Calculated properties

| compound | space group | system | theory | mean nearest-neighbor separation [Å] | slab thickness between the outermost nuclei [Å] | closest atom–atom distance [Å] |
|---|---|---|---|---|---|---|
| Sr4SnP | P4/mmm | (101) surface, 13.1 Å film | r2SCAN | 3.246 | 11.38 | 3.189 |